DFT results

1. Ag2HgSiSTe3 in No. 8: LDA mean electron effective mass 0.11 electron masses
2. Al6C3N2 in No. 166, +1% strain applied along the [1-100] axis: r2SCAN0 (remark: doubtful: the step to a band edge, which was taken from another method's bands, may not hold here) computed band gap 1.13 eV
3. C18H10I2N2 in P21/c: rVV10 formation energy -0.07 eV per atom
4. SrBaO4 in C2/m: RS-DDH computed band gap 5.18 eV
5. FeRhIr4 in No. 38: SCAN net magnetic moment 0.53 μB per atom
6. UAs in Pm-3m: r²SCAN elastic constant C12 58.34 GPa, elastic constant C44 25.87 GPa, largest spin moment on one atom 2.586 μB, Poisson's ratio (Hill average) 0.335, longitudinal speed of sound in a polycrystal 3.610 km/s, transverse speed of sound in a polycrystal 1.800 km/s [expt.: UAs (NaCl type, Fm-3m): ordered moment = 2.24 μB (for U, extrapolated to 0 K, neutron diffraction)]
7. Na3MnCl5 in No. 140: r2SCAN+rVV10 largest spin moment on one atom 4.370 μB
8. ordered HfTe1.25S0.75 in No. 8: TM computed band gap 0.00 eV
9. FeAg2 in No. 62: r²SCAN density of states within about 0.4 eV of the Fermi level 0.498 states/eV per atom, spin polarisation near the Fermi level -52.64 %, largest spin moment on one atom 2.965 μB
10. TaCo5Al4 in No. 123: rSCAN (remark: doubtful: it includes the strain energy of another functional's geometry) formation energy -0.47 eV per atom
11. MoW3S7Te in P3m1: TM mean electron effective mass 0.43 electron masses
12. C3H5N9 in No. 2, ε_biax = +3% in the (001) plane, all other strains zero: HSE06+D3 computed smallest direct gap 4.920 eV, energy relative to the unstrained cell 1.770 meV/atom, mean in-plane stress, positive in tension 1.320 GPa